First-principles data

Crystal  System  Theory  Remark  ¹⁷O quadrupole coupling constant (C_Q) [MHz]  Asymmetry parameter of the nuclear quadrupole interaction
melt-quenched amorphous InGaZnO₄ (quench rate 3 K/ps)  O atom (bonded to 3 In and 1 Ga; 3.88 Å from the defect) at interstitial H (charge +1; as a hydroxyl; nearest metals Ga at 2.5 Å, Ga at 2.6 Å, In at 2.6 Å, In at 2.7 Å and In at 2.7 Å)  r2SCAN  such values missed their lab check; a learned potential made the glass  4.39  0.43